Q: What does r2SCAN meta-GGA give for Sb at the Se position (next to 4 Hg) in Hg3MgSe2Te2 (Pmm2) (substitution level 1/8)?
A: The substitution energy is 1.21 eV.

Q: What does r2SCAN meta-GGA give for C at the N position (next to 6 Sc) in AlN7Sc6 (R-3) (substitution level 1/14)?
A: The substitution energy is 4.20 eV.

Q: What does r2SCAN meta-GGA give for Bi substituting for Si in La2InSi2 (P4/mbm) (1 in 12)?
A: The substitution energy is 0.32 eV.

Q: What does DFT (PBEsol) give for Mn substituting for Pt in B20 PtAl (P213) (1 in 16)?
A: The substitution energy is 2.10 eV.

Task: estimate the DFT (PBEsol) result for Ir at the Pt position in AuPd6Pt (P4/mmm) (substitution level 1/4).
Answer: substitution energy 0.51 eV

Task: estimate the r2SCAN meta-GGA result for Ni at the Ge position in Ge3Hf5 (P63/mcm) (substitution level 1/12) (remark: doubtful).
Answer: substitution energy 1.30 eV

Task: estimate the r2SCAN meta-GGA result for Al at the In position in Hf3InN2 (P63/mmc) (substitution level 1/6).
Answer: substitution energy -0.16 eV

Q: What does BEEF-vdW give for As at the Ge position (site 5 of 8) in Ge8Si5Sn3 (R3m) (substitution level 1/24) (remark: doubtful: it includes the strain energy of another functional's geometry)?
A: The substitution energy is 0.56 eV.

Q: What does AM05 give for Ta at the Hf position in CaHfIr (P4/nmm) (substitution level 1/8) (remark: doubtful: it includes the strain energy of another functional's geometry)?
A: The substitution energy is 0.66 eV.

Q: What does DFT-LDA give for S substituting for O (4-fold site) in HgWO4 (C2/c) (1 in 16) (remark: doubtful: it includes the strain energy of another functional's geometry)?
A: The substitution energy is 2.88 eV.

Task: estimate the AM05 result for Sn at the In position (site 1 of 2) in AlIn2P3 (C2221) (substitution level 1/8) (remark: doubtful: it includes the strain energy of another functional's geometry).
Answer: substitution energy 1.04 eV

Task: estimate the PET-MAD-S 1.6+D3(BJ) (machine-learned potential) result for Cs substituting for Rb (next to 4 Au and 2 Br) in Rb3AuBr2 (I4/mmm) (1 in 15).
Answer: substitution energy -0.11 eV

Task: estimate the r2SCAN meta-GGA result for Sr at the Ca position in CaGa4Pd2Ru (R-3m) (substitution level 1/4).
Answer: substitution energy -0.02 eV

Q: What does SevenNet-0 (machine-learned potential) give for Ti at the In position (next to 3 As and 1 P) in As5Ga2In4P (C2) (substitution level 1/12)?
A: The substitution energy is -0.69 eV.

Q: What does r²SCAN+SOC give for Cd at the Ga position in Ga4Mg2Zn3 (Fmmm) (substitution level 1/16) (remark: doubtful: it includes the strain energy of another functional's geometry)?
A: The substitution energy is -0.03 eV.

Q: What does DFT-LDA give for Bi at the Al position in A15 AlMo3 (Pm-3n) (substitution level 1/8) (remark: doubtful: it includes the strain energy of another functional's geometry)?
A: The substitution energy is 3.00 eV.